First-principles data

[PET-OMat-S (machine-learned potential)] Ta2AlC MAX phase [No. 194]: lowest optical phonon at the zone centre (negative if imaginary) = 58.46 cm⁻¹
[rVV10] Hf2ZrS2TeSe3 [Cm]: energy of mixing from Hf2ZrS2Se4 and Hf2ZrS2Te4 in the C2/m structure = 6.885 meV/atom
[r2SCAN] Cd4Zn3S5Te2 [R3m], +0.5% biaxial strain in the (0001) plane: lattice constant a = 4.140 Å, lattice constant c = 72.06 Å, density = 4.943 g/cm³, mean distance to the nearest neighbour = 2.485 Å, shortest distance from Cd to its first shell of neighbours = 2.509 Å, longest distance from Cd to its first shell of neighbours = 2.805 Å
[LDA] Cu2GaBSe4 [No. 82]: volume = 18.6 Å³ per atom
[MGGAC] CdIn2Se4 [No. 87]: theoretical smallest direct gap = 2.126 eV [experimental value: CdIn2Se4 (pseudocubic, P-42m): smallest direct gap = 1.72 eV (300 K, optical)]
[r2SCAN] Cu3Ag3Al2 [P-62m]: resistivity from phonons at 300 K (in the basal plane) = 9.777 μΩ cm, resistivity from phonons at 300 K (along c) = 6.519 μΩ cm, electron-phonon coupling constant λ = 0.223, electrons' mean free path at 300 K = 20.21 nm
[LDA (VWN)] MgY2Rh2 [No. 71], pressure: 3 GPa: density of states within about 0.2 eV of the Fermi level = 0.525 states/eV per atom
[mBEEF] PtAg [No. 59]: volume = 15.8 Å³ per atom
[r2SCAN] TaTiGe [No. 189]: energy of formation = -0.53 eV per atom
[revM06] Si3Ge2Sn [No. 119]: theoretical band gap = 1.90 eV
[PET-OMAD-S (machine-learned potential)] InGa3PSb3 [P3m1], -3% uniaxial strain along [1-100]: volume = 27.4 Å³ per atom
[r2SCAN] Lu2TaNbO8 [No. 82]: hole mass (harmonic mean over directions) = 2.044 m_e, highest zone-centre vibration of the computed cell = 816.1 cm⁻¹
[PBEsol] K2Ag2ThS4 [No. 12], +1.6% uniaxial deformation along [100], cell otherwise fixed (remark: without LO-TO splitting): top optical phonon = 279 cm⁻¹
[r²SCAN+rVV10] Ge6SSeTe4 [No. 156], (0001) in-plane biaxial strain of -2%: lattice constant a = 3.987 Å, lattice constant c = 21.75 Å, density = 5.864 g/cm³, mean distance to the nearest neighbour = 2.707 Å, shortest distance from Te to its first shell of neighbours = 2.760 Å, longest distance from Te to its first shell of neighbours = 2.765 Å
[r2SCAN] Sr2Ir2AlSi [No. 99]: density of states within about 0.4 eV of the Fermi level = 0.458 states/eV per atom, highest zone-centre vibration of the computed cell = 379.1 cm⁻¹
[HSE06] V2Sn [I4/mmm], at 3 GPa: theoretical band gap = 0.00 eV
[r2SCAN] Mg2Zn3S4Te [No. 160], (0001) in-plane biaxial strain of -0.75%: volume = 22.4 Å³ per atom
[LDA] alpha-Sn: density of states within about 0.4 eV of the Fermi level = 0.053 states/eV per atom
[r2SCAN] NaBaAgSnTe2S2 [No. 5] (remark: doubtful: the cell and its end members may not have kept one structure): energy of mixing from NaBaAgSnS4 and NaBaAgSnTe4 in the I-4 structure = 17.45 meV/atom
[HSE06+BSE] Na2SrPbCl6 [R3], +3.38% shear strain between [11-20] and [1-100]: binding energy of the lowest direct exciton = 1.073 eV, energy of the lowest bright exciton = 4.311 eV, refractive index at 589 nm with excitons = 1.962
[PBEsol] Ba3OS2 [P-3m1]: bulk modulus = 53 GPa
[HSE06] FrAgCuPo2 [No. 119]: volume = 34.1 Å³ per atom
[HISS] CsRb2K3TeS2Se3 [No. 1]: hole mass (harmonic mean over directions) = 2.818 m_e, shear modulus (Hill average) = 7.53 GPa, Young's modulus (Hill average) = 19.35 GPa, highest zone-centre vibration of the computed cell = 389.7 cm⁻¹, energy of mixing from Rb3K3TeS2Se3 and Cs3K3TeS2Se3 in the R3 structure = 1.573 meV/atom, Poisson's ratio (Hill average) = 0.286
[r2SCAN] Co2AuSi2 [No. 127]: density of states within about 0.2 eV of the Fermi level = 0.313 states/eV per atom
[PET-MAD-S 1.6+D3(BJ) (machine-learned potential)] ZnGa2GeO6 [No. 164]: volume = 11.1 Å³ per atom
[r2SCAN] InAl4P3As2 [No. 160], pressure: 1.5 GPa: lattice constant a = 3.965 Å, lattice constant c = 48.59 Å, density = 3.504 g/cm³, mean distance to the nearest neighbour = 2.388 Å, shortest distance from In to its first shell of neighbours = 2.485 Å, longest distance from In to its first shell of neighbours = 2.612 Å
[PBEsol] In3Ga5P2As6 [R3m], +0.8% biaxial strain in the (0001) plane: volume = 24.3 Å³ per atom
[MACE-MPA-0 (machine-learned potential)] Ca2PdAgP2 [No. 187] (remark: without LO-TO splitting): top optical phonon = 258 cm⁻¹
[PET-OMAD-S (machine-learned potential)] PtZn2Al [Pmmn]: shear modulus (Hill average) = 47.02 GPa, Young's modulus (Hill average) = 126.1 GPa, Poisson's ratio (Hill average) = 0.341, longitudinal speed of sound in a polycrystal = 4.324 km/s, transverse speed of sound in a polycrystal = 2.127 km/s, elastic Debye temperature = 294.4 K
[HISS] Sr2Cu [No. 140], at the lattice parameters of Sr2Au: theoretical band gap = 0.00 eV
[r²SCANh] GaVO4 [No. 216]: theoretical smallest direct gap = 5.134 eV
[PBEsol] YAuTe2 [No. 166] (remark: doubtful): static permittivity = 12.6